Simulation summary

LAK gives Mo1 N3 Ti2 (space group Immm) (3 GPa) a DOS within ~0.2 eV of E_F of 0.402 states/eV per atom.